Relaxed structures from a DFT study of W5Si3 (I4/mcm); W5Si3-type structure, in tension along [001]

They can include metastable forms, forms that only their symmetry keeps from distorting, and reference structures, such as a clean host or a free molecule. Many lattices were held, and may come from another functional.

The crystal (W5Si3), relaxed in r2SCAN with its tensile strain held at 1% and its other strains free:
{"group": "I4/mcm", "cell": {"a": 9.591, "c": 4.987}, "sites": [["Si", "4a", 0, 0, 0.25], ["Si", "8h", 0.1679, 0.3321, 0], ["W", "4b", 0, 0.5, 0.25], ["W", "16k", 0.075, 0.2236, 0.5]]}

The crystal (W5Si3), relaxed in r2SCAN with its tensile strain held at 2.5% and its other strains free:
{"group": "I4/mcm", "cell": {"a": 9.555, "c": 5.061}, "sites": [["Si", "4a", 0, 0, 0.25], ["Si", "8h", 0.1681, 0.3319, 0], ["W", "4b", 0, 0.5, 0.25], ["W", "16k", 0.0741, 0.2235, 0.5]]}

The crystal (W5Si3), relaxed in r2SCAN with its tensile strain held at 5% and its other strains free:
{"group": "I4/mcm", "cell": {"a": 9.498, "c": 5.184}, "sites": [["Si", "4a", 0, 0, 0.25], ["Si", "8h", 0.1686, 0.3314, 0], ["W", "4b", 0, 0.5, 0.25], ["W", "16k", 0.0724, 0.2232, 0.5]]}

The crystal (W5Si3), relaxed in r2SCAN with its tensile strain held at 7.5% and its other strains free:
{"group": "I4/mcm", "cell": {"a": 9.447, "c": 5.308}, "sites": [["Si", "4a", 0, 0, 0.25], ["Si", "8h", 0.1687, 0.3313, 0], ["W", "4b", 0, 0.5, 0.25], ["W", "16k", 0.0712, 0.2228, 0.5]]}

The crystal (W5Si3), relaxed in r2SCAN with its tensile strain held at 10% and its other strains free:
{"group": "I4/mcm", "cell": {"a": 9.4, "c": 5.431}, "sites": [["Si", "4a", 0, 0, 0.25], ["Si", "8h", 0.1687, 0.3313, 0], ["W", "4b", 0, 0.5, 0.25], ["W", "16k", 0.0702, 0.2223, 0.5]]}

The crystal (W5Si3), relaxed in r2SCAN with its tensile strain held at 12.5% and its other strains free:
{"group": "I4/mcm", "cell": {"a": 9.353, "c": 5.554}, "sites": [["Si", "4a", 0, 0, 0.25], ["Si", "8h", 0.1684, 0.3316, 0], ["W", "4b", 0, 0.5, 0.25], ["W", "16k", 0.0695, 0.2217, 0.5]]}

The crystal (W5Si3), relaxed in r2SCAN with its tensile strain held at 15% and its other strains free:
{"group": "I4/mcm", "cell": {"a": 9.306, "c": 5.678}, "sites": [["Si", "4a", 0, 0, 0.25], ["Si", "8h", 0.1679, 0.3321, 0], ["W", "4b", 0, 0.5, 0.25], ["W", "16k", 0.069, 0.2209, 0.5]]}

The crystal (W5Si3), relaxed in r2SCAN with its tensile strain held at 17.5% and its other strains free:
{"group": "I4/mcm", "cell": {"a": 9.266, "c": 5.801}, "sites": [["Si", "4a", 0, 0, 0.25], ["Si", "8h", 0.167, 0.333, 0], ["W", "4b", 0, 0.5, 0.25], ["W", "16k", 0.0689, 0.2208, 0.5]]}

The crystal (W5Si3), relaxed in r2SCAN with its tensile strain held at 20% and its other strains free:
{"group": "I4/mcm", "cell": {"a": 9.228, "c": 5.925}, "sites": [["Si", "4a", 0, 0, 0.25], ["Si", "8h", 0.1664, 0.3336, 0], ["W", "4b", 0, 0.5, 0.25], ["W", "16k", 0.0688, 0.2212, 0.5]]}

The crystal (W5Si3), relaxed in r2SCAN with its tensile strain held at 22.5% and its other strains free:
{"group": "I4/mcm", "cell": {"a": 9.192, "c": 6.048}, "sites": [["Si", "4a", 0, 0, 0.25], ["Si", "8h", 0.1655, 0.3345, 0], ["W", "4b", 0, 0.5, 0.25], ["W", "16k", 0.0689, 0.2215, 0.5]]}

The crystal (W5Si3), relaxed in r2SCAN with its tensile strain held at 25% and its other strains free:
{"group": "I4/mcm", "cell": {"a": 9.161, "c": 6.172}, "sites": [["Si", "4a", 0, 0, 0.25], ["Si", "8h", 0.1646, 0.3354, 0], ["W", "4b", 0, 0.5, 0.25], ["W", "16k", 0.0691, 0.2218, 0.5]]}

The crystal (W5Si3), relaxed in r2SCAN with its tensile strain held at 27.5% and its other strains free:
{"group": "I4/mcm", "cell": {"a": 9.13, "c": 6.295}, "sites": [["Si", "4a", 0, 0, 0.25], ["Si", "8h", 0.1634, 0.3366, 0], ["W", "4b", 0, 0.5, 0.25], ["W", "16k", 0.0696, 0.2213, 0.5]]}

The crystal (W5Si3), relaxed in r2SCAN with its tensile strain held at 30% and its other strains free:
{"group": "I4/mcm", "cell": {"a": 9.101, "c": 6.418}, "sites": [["Si", "4a", 0, 0, 0.25], ["Si", "8h", 0.1623, 0.3377, 0], ["W", "4b", 0, 0.5, 0.25], ["W", "16k", 0.0701, 0.2209, 0.5]]}

The crystal (W5Si3), relaxed in r2SCAN with its tensile strain held at 32.5% and its other strains free:
{"group": "I4/mcm", "cell": {"a": 9.077, "c": 6.542}, "sites": [["Si", "4a", 0, 0, 0.25], ["Si", "8h", 0.1611, 0.3389, 0], ["W", "4b", 0, 0.5, 0.25], ["W", "16k", 0.0706, 0.2205, 0.5]]}

The crystal (W5Si3), relaxed in r2SCAN with its tensile strain held at 35% and its other strains free:
{"group": "I4/mcm", "cell": {"a": 9.054, "c": 6.665}, "sites": [["Si", "4a", 0, 0, 0.25], ["Si", "8h", 0.1599, 0.3401, 0], ["W", "4b", 0, 0.5, 0.25], ["W", "16k", 0.0711, 0.2201, 0.5]]}

The crystal (W5Si3), relaxed in r2SCAN with its tensile strain held at 42.5% and its other strains free:
{"group": "I4/mcm", "cell": {"a": 8.979, "c": 7.036}, "sites": [["Si", "4a", 0, 0, 0.25], ["Si", "8h", 0.1555, 0.3445, 0], ["W", "4b", 0, 0.5, 0.25], ["W", "16k", 0.0734, 0.2179, 0.5]]}

The crystal (W5Si3), relaxed in r2SCAN with its tensile strain held at 45% and its other strains free:
{"group": "I4/mcm", "cell": {"a": 8.952, "c": 7.159}, "sites": [["Si", "4a", 0, 0, 0.25], ["Si", "8h", 0.1534, 0.3466, 0], ["W", "4b", 0, 0.5, 0.25], ["W", "16k", 0.0744, 0.2168, 0.5]]}

The crystal (W5Si3), relaxed in r2SCAN with its tensile strain held at 37.5% and its other strains free:
{"group": "I4/mcm", "cell": {"a": 9.028, "c": 6.789}, "sites": [["Si", "4a", 0, 0, 0.25], ["Si", "8h", 0.1585, 0.3415, 0], ["W", "4b", 0, 0.5, 0.25], ["W", "16k", 0.0718, 0.2194, 0.5]]}

The crystal (W5Si3), relaxed in r2SCAN with its tensile strain held at 40% and its other strains free:
{"group": "I4/mcm", "cell": {"a": 9.004, "c": 6.912}, "sites": [["Si", "4a", 0, 0, 0.25], ["Si", "8h", 0.157, 0.343, 0], ["W", "4b", 0, 0.5, 0.25], ["W", "16k", 0.0727, 0.2187, 0.5]]}

The crystal (W5Si3), relaxed in PBEsol with its tensile strain held at 1% and its other strains free:
{"group": "I4/mcm", "cell": {"a": 9.575, "c": 4.976}, "sites": [["Si", "4a", 0, 0, 0.25], ["Si", "8h", 0.1682, 0.3318, 0], ["W", "4b", 0, 0.5, 0.25], ["W", "16k", 0.0747, 0.2241, 0.5]]}

The crystal (W5Si3), relaxed in PBEsol with its tensile strain held at 2.5% and its other strains free:
{"group": "I4/mcm", "cell": {"a": 9.539, "c": 5.05}, "sites": [["Si", "4a", 0, 0, 0.25], ["Si", "8h", 0.1685, 0.3315, 0], ["W", "4b", 0, 0.5, 0.25], ["W", "16k", 0.0736, 0.224, 0.5]]}

The crystal (W5Si3), relaxed in PBEsol with its tensile strain held at 5% and its other strains free:
{"group": "I4/mcm", "cell": {"a": 9.482, "c": 5.173}, "sites": [["Si", "4a", 0, 0, 0.25], ["Si", "8h", 0.1689, 0.3311, 0], ["W", "4b", 0, 0.5, 0.25], ["W", "16k", 0.072, 0.2237, 0.5]]}

The crystal (W5Si3), relaxed in PBEsol with its tensile strain held at 7.5% and its other strains free:
{"group": "I4/mcm", "cell": {"a": 9.431, "c": 5.296}, "sites": [["Si", "4a", 0, 0, 0.25], ["Si", "8h", 0.1691, 0.3309, 0], ["W", "4b", 0, 0.5, 0.25], ["W", "16k", 0.0709, 0.2233, 0.5]]}

The crystal (W5Si3), relaxed in PBEsol with its tensile strain held at 10% and its other strains free:
{"group": "I4/mcm", "cell": {"a": 9.383, "c": 5.419}, "sites": [["Si", "4a", 0, 0, 0.25], ["Si", "8h", 0.169, 0.331, 0], ["W", "4b", 0, 0.5, 0.25], ["W", "16k", 0.07, 0.2227, 0.5]]}

The crystal (W5Si3), relaxed in PBEsol with its tensile strain held at 12.5% and its other strains free:
{"group": "I4/mcm", "cell": {"a": 9.336, "c": 5.543}, "sites": [["Si", "4a", 0, 0, 0.25], ["Si", "8h", 0.1687, 0.3313, 0], ["W", "4b", 0, 0.5, 0.25], ["W", "16k", 0.0694, 0.2221, 0.5]]}

The crystal (W5Si3), relaxed in PBEsol with its tensile strain held at 15% and its other strains free:
{"group": "I4/mcm", "cell": {"a": 9.29, "c": 5.666}, "sites": [["Si", "4a", 0, 0, 0.25], ["Si", "8h", 0.1681, 0.3319, 0], ["W", "4b", 0, 0.5, 0.25], ["W", "16k", 0.069, 0.2215, 0.5]]}

The crystal (W5Si3), relaxed in PBEsol with its tensile strain held at 17.5% and its other strains free:
{"group": "I4/mcm", "cell": {"a": 9.25, "c": 5.789}, "sites": [["Si", "4a", 0, 0, 0.25], ["Si", "8h", 0.1672, 0.3328, 0], ["W", "4b", 0, 0.5, 0.25], ["W", "16k", 0.069, 0.2213, 0.5]]}

The crystal (W5Si3), relaxed in PBEsol with its tensile strain held at 20% and its other strains free:
{"group": "I4/mcm", "cell": {"a": 9.213, "c": 5.912}, "sites": [["Si", "4a", 0, 0, 0.25], ["Si", "8h", 0.1666, 0.3334, 0], ["W", "4b", 0, 0.5, 0.25], ["W", "16k", 0.0689, 0.2216, 0.5]]}

The crystal (W5Si3), relaxed in PBEsol with its tensile strain held at 22.5% and its other strains free:
{"group": "I4/mcm", "cell": {"a": 9.178, "c": 6.035}, "sites": [["Si", "4a", 0, 0, 0.25], ["Si", "8h", 0.1657, 0.3343, 0], ["W", "4b", 0, 0.5, 0.25], ["W", "16k", 0.069, 0.222, 0.5]]}

The crystal (W5Si3), relaxed in PBEsol with its tensile strain held at 25% and its other strains free:
{"group": "I4/mcm", "cell": {"a": 9.146, "c": 6.158}, "sites": [["Si", "4a", 0, 0, 0.25], ["Si", "8h", 0.1647, 0.3353, 0], ["W", "4b", 0, 0.5, 0.25], ["W", "16k", 0.0694, 0.2219, 0.5]]}

The crystal (W5Si3), relaxed in PBEsol with its tensile strain held at 27.5% and its other strains free:
{"group": "I4/mcm", "cell": {"a": 9.117, "c": 6.282}, "sites": [["Si", "4a", 0, 0, 0.25], ["Si", "8h", 0.1635, 0.3365, 0], ["W", "4b", 0, 0.5, 0.25], ["W", "16k", 0.0699, 0.2214, 0.5]]}

The crystal (W5Si3), relaxed in PBEsol with its tensile strain held at 30% and its other strains free:
{"group": "I4/mcm", "cell": {"a": 9.087, "c": 6.405}, "sites": [["Si", "4a", 0, 0, 0.25], ["Si", "8h", 0.1621, 0.3379, 0], ["W", "4b", 0, 0.5, 0.25], ["W", "16k", 0.0705, 0.2209, 0.5]]}

The crystal (W5Si3), relaxed in PBEsol with its tensile strain held at 32.5% and its other strains free:
{"group": "I4/mcm", "cell": {"a": 9.061, "c": 6.528}, "sites": [["Si", "4a", 0, 0, 0.25], ["Si", "8h", 0.1607, 0.3393, 0], ["W", "4b", 0, 0.5, 0.25], ["W", "16k", 0.0712, 0.2203, 0.5]]}

The crystal (W5Si3), relaxed in PBEsol with its tensile strain held at 35% and its other strains free:
{"group": "I4/mcm", "cell": {"a": 9.035, "c": 6.651}, "sites": [["Si", "4a", 0, 0, 0.25], ["Si", "8h", 0.1594, 0.3406, 0], ["W", "4b", 0, 0.5, 0.25], ["W", "16k", 0.0718, 0.2197, 0.5]]}

The crystal (W5Si3), relaxed in PBEsol with its tensile strain held at 40% and its other strains free:
{"group": "I4/mcm", "cell": {"a": 8.985, "c": 6.897}, "sites": [["Si", "4a", 0, 0, 0.25], ["Si", "8h", 0.1564, 0.3436, 0], ["W", "4b", 0, 0.5, 0.25], ["W", "16k", 0.0734, 0.2182, 0.5]]}

The crystal (W5Si3), relaxed in PBEsol with its tensile strain held at 42.5% and its other strains free:
{"group": "I4/mcm", "cell": {"a": 8.956, "c": 7.021}, "sites": [["Si", "4a", 0, 0, 0.25], ["Si", "8h", 0.1544, 0.3456, 0], ["W", "4b", 0, 0.5, 0.25], ["W", "16k", 0.0744, 0.217, 0.5]]}

The crystal (W5Si3), relaxed in PBEsol with its tensile strain held at 45% and its other strains free:
{"group": "I4/mcm", "cell": {"a": 8.925, "c": 7.144}, "sites": [["Si", "4a", 0, 0, 0.25], ["Si", "8h", 0.1521, 0.3479, 0], ["W", "4b", 0, 0.5, 0.25], ["W", "16k", 0.0756, 0.2157, 0.5]]}

The crystal (W5Si3), relaxed in PBEsol with its tensile strain held at 37.5% and its other strains free:
{"group": "I4/mcm", "cell": {"a": 9.009, "c": 6.774}, "sites": [["Si", "4a", 0, 0, 0.25], ["Si", "8h", 0.1578, 0.3422, 0], ["W", "4b", 0, 0.5, 0.25], ["W", "16k", 0.0727, 0.2189, 0.5]]}

The crystal (W5Si3), relaxed in RPBE with its tensile strain held at 1% and its other strains free:
{"group": "I4/mcm", "cell": {"a": 9.679, "c": 5.046}, "sites": [["Si", "4a", 0, 0, 0.25], ["Si", "8h", 0.1681, 0.3319, 0], ["W", "4b", 0, 0.5, 0.25], ["W", "16k", 0.0746, 0.2239, 0.5]]}

The crystal (W5Si3), relaxed in RPBE with its tensile strain held at 2.5% and its other strains free:
{"group": "I4/mcm", "cell": {"a": 9.642, "c": 5.121}, "sites": [["Si", "4a", 0, 0, 0.25], ["Si", "8h", 0.1684, 0.3316, 0], ["W", "4b", 0, 0.5, 0.25], ["W", "16k", 0.0736, 0.2238, 0.5]]}

The crystal (W5Si3), relaxed in RPBE with its tensile strain held at 5% and its other strains free:
{"group": "I4/mcm", "cell": {"a": 9.586, "c": 5.246}, "sites": [["Si", "4a", 0, 0, 0.25], ["Si", "8h", 0.1689, 0.3311, 0], ["W", "4b", 0, 0.5, 0.25], ["W", "16k", 0.0718, 0.2235, 0.5]]}

The crystal (W5Si3), relaxed in RPBE with its tensile strain held at 7.5% and its other strains free:
{"group": "I4/mcm", "cell": {"a": 9.534, "c": 5.371}, "sites": [["Si", "4a", 0, 0, 0.25], ["Si", "8h", 0.1692, 0.3308, 0], ["W", "4b", 0, 0.5, 0.25], ["W", "16k", 0.0705, 0.2231, 0.5]]}

The crystal (W5Si3), relaxed in RPBE with its tensile strain held at 10% and its other strains free:
{"group": "I4/mcm", "cell": {"a": 9.486, "c": 5.496}, "sites": [["Si", "4a", 0, 0, 0.25], ["Si", "8h", 0.1691, 0.3309, 0], ["W", "4b", 0, 0.5, 0.25], ["W", "16k", 0.0696, 0.2226, 0.5]]}

The crystal (W5Si3), relaxed in RPBE with its tensile strain held at 12.5% and its other strains free:
{"group": "I4/mcm", "cell": {"a": 9.439, "c": 5.621}, "sites": [["Si", "4a", 0, 0, 0.25], ["Si", "8h", 0.1687, 0.3313, 0], ["W", "4b", 0, 0.5, 0.25], ["W", "16k", 0.069, 0.2219, 0.5]]}

The crystal (W5Si3), relaxed in RPBE with its tensile strain held at 15% and its other strains free:
{"group": "I4/mcm", "cell": {"a": 9.391, "c": 5.746}, "sites": [["Si", "4a", 0, 0, 0.25], ["Si", "8h", 0.1681, 0.3319, 0], ["W", "4b", 0, 0.5, 0.25], ["W", "16k", 0.0687, 0.2212, 0.5]]}

The crystal (W5Si3), relaxed in RPBE with its tensile strain held at 17.5% and its other strains free:
{"group": "I4/mcm", "cell": {"a": 9.353, "c": 5.871}, "sites": [["Si", "4a", 0, 0, 0.25], ["Si", "8h", 0.1674, 0.3326, 0], ["W", "4b", 0, 0.5, 0.25], ["W", "16k", 0.0685, 0.2215, 0.5]]}

The crystal (W5Si3), relaxed in RPBE with its tensile strain held at 20% and its other strains free:
{"group": "I4/mcm", "cell": {"a": 9.316, "c": 5.996}, "sites": [["Si", "4a", 0, 0, 0.25], ["Si", "8h", 0.1667, 0.3333, 0], ["W", "4b", 0, 0.5, 0.25], ["W", "16k", 0.0685, 0.2217, 0.5]]}

The crystal (W5Si3), relaxed in RPBE with its tensile strain held at 22.5% and its other strains free:
{"group": "I4/mcm", "cell": {"a": 9.281, "c": 6.121}, "sites": [["Si", "4a", 0, 0, 0.25], ["Si", "8h", 0.1657, 0.3343, 0], ["W", "4b", 0, 0.5, 0.25], ["W", "16k", 0.0687, 0.2219, 0.5]]}

The crystal (W5Si3), relaxed in RPBE with its tensile strain held at 25% and its other strains free:
{"group": "I4/mcm", "cell": {"a": 9.25, "c": 6.246}, "sites": [["Si", "4a", 0, 0, 0.25], ["Si", "8h", 0.1647, 0.3353, 0], ["W", "4b", 0, 0.5, 0.25], ["W", "16k", 0.0691, 0.2219, 0.5]]}

The crystal (W5Si3), relaxed in RPBE with its tensile strain held at 27.5% and its other strains free:
{"group": "I4/mcm", "cell": {"a": 9.219, "c": 6.371}, "sites": [["Si", "4a", 0, 0, 0.25], ["Si", "8h", 0.1635, 0.3365, 0], ["W", "4b", 0, 0.5, 0.25], ["W", "16k", 0.0697, 0.2215, 0.5]]}

The crystal (W5Si3), relaxed in RPBE with its tensile strain held at 30% and its other strains free:
{"group": "I4/mcm", "cell": {"a": 9.19, "c": 6.495}, "sites": [["Si", "4a", 0, 0, 0.25], ["Si", "8h", 0.1623, 0.3377, 0], ["W", "4b", 0, 0.5, 0.25], ["W", "16k", 0.0702, 0.221, 0.5]]}

The crystal (W5Si3), relaxed in RPBE with its tensile strain held at 32.5% and its other strains free:
{"group": "I4/mcm", "cell": {"a": 9.166, "c": 6.62}, "sites": [["Si", "4a", 0, 0, 0.25], ["Si", "8h", 0.161, 0.339, 0], ["W", "4b", 0, 0.5, 0.25], ["W", "16k", 0.0708, 0.2205, 0.5]]}

The crystal (W5Si3), relaxed in RPBE with its tensile strain held at 35% and its other strains free:
{"group": "I4/mcm", "cell": {"a": 9.142, "c": 6.745}, "sites": [["Si", "4a", 0, 0, 0.25], ["Si", "8h", 0.1597, 0.3403, 0], ["W", "4b", 0, 0.5, 0.25], ["W", "16k", 0.0715, 0.22, 0.5]]}

The crystal (W5Si3), relaxed in RPBE with its tensile strain held at 40% and its other strains free:
{"group": "I4/mcm", "cell": {"a": 9.092, "c": 6.995}, "sites": [["Si", "4a", 0, 0, 0.25], ["Si", "8h", 0.1567, 0.3433, 0], ["W", "4b", 0, 0.5, 0.25], ["W", "16k", 0.073, 0.2185, 0.5]]}

The crystal (W5Si3), relaxed in RPBE with its tensile strain held at 42.5% and its other strains free:
{"group": "I4/mcm", "cell": {"a": 9.064, "c": 7.12}, "sites": [["Si", "4a", 0, 0, 0.25], ["Si", "8h", 0.1548, 0.3452, 0], ["W", "4b", 0, 0.5, 0.25], ["W", "16k", 0.0741, 0.2175, 0.5]]}

The crystal (W5Si3), relaxed in RPBE with its tensile strain held at 45% and its other strains free:
{"group": "I4/mcm", "cell": {"a": 9.034, "c": 7.245}, "sites": [["Si", "4a", 0, 0, 0.25], ["Si", "8h", 0.1526, 0.3474, 0], ["W", "4b", 0, 0.5, 0.25], ["W", "16k", 0.0752, 0.2162, 0.5]]}

The crystal (W5Si3), relaxed in RPBE with its tensile strain held at 37.5% and its other strains free:
{"group": "I4/mcm", "cell": {"a": 9.116, "c": 6.87}, "sites": [["Si", "4a", 0, 0, 0.25], ["Si", "8h", 0.1582, 0.3418, 0], ["W", "4b", 0, 0.5, 0.25], ["W", "16k", 0.0723, 0.2193, 0.5]]}
